Computed values

Crystal, Symmetry, Method, Remark, Enthalpy of mixing ΔH_mix from the P4/nmm end members ScTaGa and HfTaGa [meV atom⁻¹]
Hf3ScTa4Ga4, No. 107, optB88-vdW, doubtful: it includes the strain energy of another functional's geometry, 10.61